Q: What does vdW-DF2 give for EtSH adsorbed on bare Ir(111) (coverage 0.98 per nm², intact)?
A: The shortest bond from adsorbate S to surface Ir is 2.43 Å.